TaNb7N8 [Pmm2], +4.5% uniaxial strain along [010], other dimensions held by r2SCAN → N(E) within ~0.4 eV of E$_{F}$ 0.165 states/eV per atom, E$_{strain}$ 41.57 meV per atom, tension-positive uniaxial stress 27.38 GPa